Simulation summary

HSE06-D3(BJ)//r2SCAN+rVV10 run on Si(100)-(2×1), with one H on each dimer atom, reaction MoO2(acac)2 → MoO2(acac)* + acac* (opening one of the surface's Si-Si bonds; MoO2(acac)2 = bis(acetylacetonato)dioxomolybdenum), 2.36 nm² cell (remark: r2SCAN+rVV10 missed its lab check on barriers; a higher saddle may lie on the way; an unconfirmed saddle) finished: E_TS − E_IS, with the adsorbed state as initial state (IS) = 1.71 eV, apparent activation energy relative to the separated reactants = 0.68 eV
rev-vdW-DF2//r2SCAN+rVV10 run on amorphous SiO₂ surface bearing 4.1 OH groups per nm², reaction RuCpEt(CO)2 → Ru(C5H5)Et(CO)* + CO (RuCpEt(CO)2 = dicarbonyl(cyclopentadienyl)(ethyl)ruthenium) at a full inhibitor layer of acetic acid (bound by AcOH + OH* → C2H3O2* + H2O; 3.4 per nm²), surface cell area 1.45 nm² (remark: not checked against measurements; an unconfirmed saddle; one patch of a glass that a learned potential made; the slab has a lower form) finished: apparent activation energy relative to the separated reactants = 1.79 eV, E_TS − E_IS, with the adsorbed state as initial state (IS) = 2.44 eV, change in transition-state energy due to the inhibitor (inhibited − uninhibited, most favorable site on each) = 0.37 eV
transition-state theory on optB88-vdW//r2SCAN+rVV10 run on OH-covered wurtzite CoO(0001) (5.7 bridging OH/nm²) as a model for the native oxide on Co, reaction MoO2Cl2 → MoO2Cl* + Cl* at a full inhibitor layer of 3-hexyne (bound by hexyne + H* → C6H11*; 2.8 per nm²), less one molecule per cell,, 1.40 nm² supercell, gas pressure 10 Pa (remark: not checked against measurements; a lower path may exist; a surface atom is drawn up, over an unknown barrier; from a constrained structure, not a true saddle; the rate leaves out the wait in a deeper state, so may be far too fast; the reference layer relaxed to a lower form; the top may be a constrained point on the way into the layer; this method nearly closes the oxide's gap; with estimated vibrations) finished: log10 of the rate constant from the adsorbed state in s⁻¹ at 400 °C = -1.3
transition-state theory on rev-vdW-DF2//r2SCAN+rVV10 run on (111) face of TiN with a complete fluorine adlayer in the bulk-continuation nitrogen sites, reaction MoOCl4 → MoCl4* + O* (in which further bonds part too), 0.93 nm² supercell, gas pressure 10 Pa (remark: this method missed its lab check on sticking probabilities; a structure isn't fully relaxed; includes a rearrangement of the surface; its electronic state is in doubt; other bonds change too; the path was followed in a higher electronic state; the saddle may be that of another motion) finished: lg(r_net / s⁻¹) per site, competing pathways excluded, T = 150 °C = -0.7, lg(r_net / s⁻¹) per site, competing pathways excluded, T = 250 °C = -0.9, lg(r_net / s⁻¹) per site, competing pathways excluded, T = 350 °C = -0.9, lg(r_net / s⁻¹) per site, competing pathways excluded, T = 450 °C = -1.6
transition-state theory on r2SCAN+rVV10 run on amorphous HfO2 with 6.7 OH per nm², GaCl3 adsorbed on a full inhibitor layer of (dimethylamino)trimethylsilane (bound by SiMe3(NMe2) + H* → SiC3H9* + C2H7N; 2.5 per nm²), less one molecule per cell,, 1.19 nm² cell, gas at 10 Pa (remark: not checked against measurements; one patch of a glass that a learned potential made; with estimated vibrations) finished: log10 of the fractional coverage of physisorbed or chemisorbed intact molecules in equilibrium with the gas at 250 °C, not counting reactions = 0.0
transition-state theory on rev-vdW-DF2//r2SCAN+rVV10 run on bare Cu(111) slab, reaction HfI4 → HfI3* + I* at a full inhibitor layer of acetic acid (bound by AcOH → C2H3O2* + ½ H2; 6.7 per nm²), less one molecule per cell,, 1.48 nm² supercell, gas pressure 10 Pa (remark: not checked against measurements; from a constrained structure, not a true saddle; the inhibitors move aside, over an unknown barrier; the top may be a constrained point on the way into the layer; with estimated vibrations) finished: log10 of the rate constant from the adsorbed state in s⁻¹ at 250 °C = 5.3, log10 of the backward rate constant (s⁻¹) at 250 °C = -12.0, log10 of the reaction probability per impingement at T = 250 °C = -8.0
r2SCAN+rVV10 run on bare Pt(111) slab, reaction MoCl5 → MoCl4* + Cl* at a full inhibitor layer of pyridine (bound by pyridine → C5H4N* + ½ H2; 4.2 per nm²), surface cell area 1.67 nm² (remark: not checked against measurements) finished: apparent activation energy relative to the separated reactants = -1.30 eV, change in transition-state energy due to the inhibitor (inhibited − uninhibited, most favorable site on each) = 1.80 eV
transition-state theory on r2SCAN+rVV10 run on amorphous MoO3 with 4.1 OH per nm² (a model of molybdenum's native oxide), carrying the product of Ru(chd)(CO)3 → Ru(chd)(CO)2* + CO, reaction Ru(chd)(CO)2* + H2 → Ru(chd)(CO)2(H2) (which leaves the surface), 1.46 nm² supercell, gas pressure 10 Pa (remark: not checked against measurements; a spin crossing wasn't calculated; its electronic state is in doubt; no saddle was found; one patch of a glass that a learned potential made; the barrier from the intact adsorbed state is unknown; the precursor's own reaction is doubtful) finished: lg(r_net / s⁻¹) per site, competing pathways excluded, T = 150 °C = -5.7, lg(r_net / s⁻¹) per site, competing pathways excluded, T = 250 °C = -3.0, lg(r_net / s⁻¹) per site, competing pathways excluded, T = 350 °C = -1.3, lg(r_net / s⁻¹) per site, competing pathways excluded, T = 450 °C = -0.1
transition-state theory on r2SCAN+rVV10 run on bare W(110) slab, reaction C8H17S* → C8H17* + S* at a full inhibitor layer of 1-octanethiol (bound by OctSH → C8H17S* + ½ H2; 6.1 per nm²), surface cell area 1.48 nm² (remark: this method missed its lab check on layers' densities and losses; the product can fall back, so it assumes a further step that takes 1 s; the products may lie far above their lowest places; with estimated vibrations) finished: lg(r_net / s⁻¹) per site, competing pathways excluded, T = 150 °C = -3.0, lg(r_net / s⁻¹) per site, competing pathways excluded, T = 250 °C = -2.5, lg(r_net / s⁻¹) per site, competing pathways excluded, T = 350 °C = -2.2, lg(r_net / s⁻¹) per site, competing pathways excluded, T = 450 °C = -1.9
HSE06-D3(BJ)//r2SCAN+rVV10 run on hydroxylated monoclinic ZrO2(-111), with 4.5 bridging OH per nm², tetrakis(dimethylamido)zirconium adsorbed on a full inhibitor layer of acetylacetone (enol) (bound by Hacac + OH* → C5H7O2* + H2O; 3.0 per nm²), 1.33 nm² cell (remark: not checked against measurements) finished: molecular adsorption energy (negative if bound) = -0.70 eV
r2SCAN+rVV10 run on disordered RuO2 layer on Ru(0001), with 3.8 OH per nm² (a model of ruthenium's native oxide), reaction RuCpEt(CO)2 → Ru(C5H5)(CO)2* + Et* (RuCpEt(CO)2 = dicarbonyl(cyclopentadienyl)(ethyl)ruthenium), 1.57 nm² cell (remark: one patch of a glass that a learned potential made) finished: d_TS(Ru–C) of the bond cleaved in the reaction = 2.37 Å, lower bound on the imaginary frequency of the transition state = 155 cm-1
ωB97M-V//r2SCAN+rVV10 run on a-WO₃ with 4.1 OH/nm² (W native oxide model), reaction O-H* + MoO2Cl2 → O-MoO2Cl* + HCl at a full inhibitor layer of trimethoxy(propyl)silane (bound by Si(nPr)(OMe)3 + H* → SiC5H13O2* + CH4O; 2.0 per nm²), surface cell area 1.46 nm² (remark: not checked against measurements; a product has no bond to the surface, and might desorb; a surface atom is drawn up, over an unknown barrier; one patch of a glass that a learned potential made) finished: energy of the adsorbed products relative to the separated reactants = 0.03 eV
transition-state theory on r2SCAN+rVV10 run on hydroxylated wurtzite ZnO(0001), with 5.6 bridging OH per nm², reaction O-H* + Ru(dmbd)(CO)3 → O-Ru(CO)3(dmbd·H)* (Ru(dmbd)(CO)3 = tricarbonyl(2,3-dimethylbutadiene)ruthenium), 1.08 nm² cell, gas at 10 Pa (remark: this method missed its lab check on sticking probabilities; a lower path may exist; a lower, reacted state exists; the polar slab has an unscreened field; the product can fall back, so it assumes a further step that takes 1 s; with estimated vibrations) finished: lg(r_net / s⁻¹) per site, competing pathways excluded, T = 150 °C = -12.3, lg(r_net / s⁻¹) per site, competing pathways excluded, T = 250 °C = -10.4, lg(r_net / s⁻¹) per site, competing pathways excluded, T = 350 °C = -10.0, lg(r_net / s⁻¹) per site, competing pathways excluded, T = 450 °C = -10.9
r2SCAN+rVV10 run on bare Mo(110) slab, reaction Mo(CO)6 → Mo(CO)6* (between the inhibitors) at a full inhibitor layer of iodoethane (bound by EtI → C2H5* + I*; 2.6 per nm²), less one molecule per cell,, surface cell area 1.54 nm² (remark: not checked against measurements; the inhibitors move aside, over an unknown barrier) finished: energy of the adsorbed products relative to the separated reactants = -4.23 eV
transition-state theory on rev-vdW-DF2//r2SCAN+rVV10 run on bare Rh(111) slab, reaction MoOCl4 → MoCl4* + O*, 0.99 nm² supercell, gas pressure 10 Pa (remark: this method missed its lab check on sticking probabilities; a lower path may exist; a lower, reacted state exists; its electronic state is in doubt; r2SCAN+rVV10's magnetism here may be an artefact; the product can fall back, so it assumes a further step that takes 1 s; with estimated vibrations) finished: lg(r_net / s⁻¹) per site, competing pathways excluded, T = 150 °C = -5.0, lg(r_net / s⁻¹) per site, competing pathways excluded, T = 250 °C = -4.0, lg(r_net / s⁻¹) per site, competing pathways excluded, T = 350 °C = -3.4, lg(r_net / s⁻¹) per site, competing pathways excluded, T = 450 °C = -3.0
r2SCAN+rVV10 run on amorphous InGaZnO4 with 6.9 OH per nm², bis(ethylcyclopentadienyl)ruthenium adsorbed on a full inhibitor layer of aniline (bound by aniline + OH* → C6H6N* + H2O; 4.3 per nm²), less one molecule per cell,, 1.16 nm² cell (remark: crowded by its periodic images; one patch of a glass that a learned potential made; the slab has a lower form) finished: shortest intermolecular H···H contact (molecule to inhibitor) = 2.02 Å, Ru height of the precursor above the pristine layer's top heavy atom = 1.3 Å, Bader net charge of the adsorbate = 0.00 e
transition-state theory on HSE06-D3(BJ)//r2SCAN+rVV10 run on β-Si₃N₄(0001) covered with Cl (6.0 nm⁻²) and NH (6.0 nm⁻²), tricarbonyl(2,3-dimethylbutadiene)ruthenium adsorbed, 1.50 nm² supercell, gas pressure 10 Pa (remark: not checked against measurements) finished: log10 of the fractional coverage of physisorbed or chemisorbed intact molecules in equilibrium with the gas at 250 °C, not counting reactions = -9.6
transition-state theory on rev-vdW-DF2//r2SCAN+rVV10 run on bare Ru(0001), reaction Ru(tmm)(CO)3 → Ru(tmm)(CO)2* + CO* (Ru(tmm)(CO)3 = tricarbonyl(trimethylenemethane)ruthenium) at a full inhibitor layer of 1-octanethiol (bound by OctSH → C8H17S* + ½ H2; 5.7 per nm²), less one molecule per cell,, 1.57 nm² cell, gas at 10 Pa (remark: not checked against measurements; from a constrained structure, not a true saddle; the inhibitors move aside, over an unknown barrier; the reference layer relaxed to a lower form; the top may be a constrained point on the way into the layer; with estimated vibrations) finished: k_B T² d ln k/dT for the reaction from the adsorbed state at 250 °C = 1.38 eV, log10 of the rate constant from the adsorbed state in s⁻¹ at 250 °C = -1.2, log10 of the backward rate constant (s⁻¹) at 250 °C = -8.2, log10 of the reaction probability per impingement at T = 250 °C = -17.2
transition-state theory on optB88-vdW//r2SCAN+rVV10 (no better than guessing on published processes) run on clean (0001) surface of cobalt in comparison with amorphous SiO₂ bearing 4.1 OH per square nanometer, initial uptake of bis(acetylacetonato)dicarbonylruthenium with no inhibitor, precursor pressure of 10 Pa (remark: r2SCAN+rVV10 missed its lab check on sticking probabilities; first steps on ideal surfaces, not a film's selectivity; one patch of a glass that a learned potential made; the limits are for a further step that takes 1 s or no time; the slab has a lower form; this approach missed its lab check on selectivity; uptake on Co(0001) may be too high; uptake on SiO2 is rough) finished: lower estimate of log10 of the relative uptake rate, Co(0001) vs. SiO₂, at T = 150 °C = 0.0, upper limit of log10(R_Co(0001)/R_SiO₂) for uptake at 150 °C = 7.6
transition-state theory on r2SCAN+rVV10 run on amorphous Al₂O₃ surface with 7.2 F atoms per nm², bis(ethylbenzene)molybdenum adsorbed, 2.22 nm² supercell, gas pressure 10 Pa (remark: not checked against measurements; a structure isn't fully relaxed; one patch of a glass that a learned potential made; the slab has a lower form) finished: log10 of the fractional coverage of physisorbed or chemisorbed intact molecules in equilibrium with the gas at 250 °C, not counting reactions = -2.9
r2SCAN+rVV10 run on clean β-Mo₂N-type tetragonal W₂N(001), reaction Ru(EtCp)2 → C14H17Ru* + H* (by C-H scission, with the H going to the surface's N; Ru(EtCp)2 = bis(ethylcyclopentadienyl)ruthenium), surface cell area 1.46 nm² (remark: crowded by its periodic images; the slab has a lower form) finished: Bader atomic charge of the W atom taking part in the reaction, at the transition state = 0.84 e, Bader atomic charge of the N atom taking part in the reaction, at the transition state = -1.58 e, Bader atomic charge of the C atom taking part in the reaction, at the transition state = -0.39 e, Bader atomic charge of the H atom taking part in the reaction, at the transition state = 0.39 e
transition-state theory on optB88-vdW//r2SCAN+rVV10 run on bare cubic TaN(100), distorted, tetrakis(dimethylamido)hafnium adsorbed on a full inhibitor layer of ethanol (bound by EtOH → C2H5O* + ½ H2; 7.8 per nm²), less one molecule per cell,, 1.54 nm² cell, gas at 10 Pa (remark: not checked against measurements; its electronic state is in doubt; the ideal slab's distortion is peculiar to this cell; with estimated vibrations) finished: log10 of the fractional coverage of physisorbed or chemisorbed intact molecules in equilibrium with the gas at 250 °C, not counting reactions = -7.5
transition-state theory on r2SCAN+rVV10 run on amorphous Ta₂O₅ (4.7 OH per nm²) after chemisorption of MoO₂(acac)2 as O-MoO₂(acac)* at O-H* sites with release of acetylacetone (Hacac), H2 adsorbed, 1.27 nm² supercell, gas pressure 10 Pa (remark: not checked against measurements; one patch of a glass that a learned potential made; the precursor's own reaction is doubtful; the reference surface relaxed to a lower form; the slab has a lower form) finished: log10 of the fractional coverage of physisorbed or chemisorbed intact molecules in equilibrium with the gas at 250 °C, not counting reactions = -7.8